Computed values

According to r²SCAN, tetragonal AgAl2CuTe4 (#82) has a volume per atom of 29.0 Å^3/atom.
According to r²SCAN, a (100)-oriented triclinic N18Ta35W surface (#1) has a surface formation energy of 2.86 J m-2.